Calculations on a C atom (in C2H5O; bonded to 3 H and C) of reacted EtOH (split into C2H5O (on Y) and H (on O)) on hydroxylated bixbyite Y2O3(111), with 3.1 bridging OH per nm² (coverage 0.52 per nm²) with HSE06 ΔSCF on r2SCAN+rVV10 geometries (remark: not checked against measurements; other products may be lower) yield a C 1s XPS binding-energy shift relative to C bonded to 3 H and C in ethanol vapor of -1.68 eV.

Calculations on an In atom (with a share of the trapped electrons; neighbours O at 2.12, 2.14, 2.17 and 2.29 Å; nearest metal Ga at 2.66 Å; 1.8 Å from the defect) at an O vacancy (charge 0; the missing O was bonded to 1 In and 2 Ga; nearest metals Ga at 1.5 Å, In at 1.8 Å, Ga at 2.3 Å, Ga at 3.2 Å and Ga at 3.4 Å) in a-InGaO (In:Ga = 1:5) with r²SCAN (remark: not checked against measurements; a learned potential made the glass; with the core hole its sign may differ) yield an initial-state chemical shift of the In 1s binding energy from its mean in the defect-free film of 0.25 eV and a defect-induced initial-state shift in the In 1s binding energy of the same atom of 0.20 eV.